Simulation summary

PBE predicts that RbK2Mn2F7 (I4/mmm, tetragonal) (+0.5% biaxial strain in the (001) plane) (remark: not the ground state) has a hole conductivity effective mass (directional harmonic mean) of 1.255 m_0, a highest spin magnetic moment among all atomic sites of 4.148 μB, an energy difference ΔE with respect to the unstrained lattice of 0.208 meV/atom and an average in-plane stress (σxx + σyy)/2 (tensile > 0) of 0.397 GPa. PBE gives GeSi3C3Sn (Pmm2) a mean density of states in a window of roughly ±0.2 eV centred on EF of 0.157 states/eV per atom. rVV10 predicts that Cd3Sb2 (Pn-3m, cubic) has a calculated band gap of 0.00 eV. PBEsol gives FeCrSiGe (P21, monoclinic) (+1% biaxial strain in the (100) plane, other dimensions held) a calculated band gap of 0.00 eV. PBE predicts that RhCu (Cmmm, orthorhombic) has a crystal density of 10.23 g cm⁻³, a mean nearest-neighbour distance of 2.590 angstrom, a lattice parameter a of 2.704 angstrom, a cell parameter along the b axis of 4.522 angstrom, a lattice parameter c of 4.418 angstrom and a mean Rh-site bond distance (CN = 10) of 2.630 angstrom. PBE predicts that LiSbHf2O6 (I-42m, tetragonal) (at 8 GPa) has an average electron effective mass of 0.46 m_0. PBE predicts that CGe2Si5 (R3m) has a crystal density of 3.318 g cm⁻³, a mean nearest-neighbour distance of 2.219 angstrom, a lattice parameter a of 3.739 angstrom, a lattice parameter c of 36.93 angstrom and a mean C-site bond distance (CN = 4) of 2.149 angstrom. PBE+D3(BJ) gives HfSSe (C2/m) (+2.25% shear strain between [010] and [001]) a lowest optical phonon frequency at Γ (imaginary shown as negative) of 54.84 cm^-1.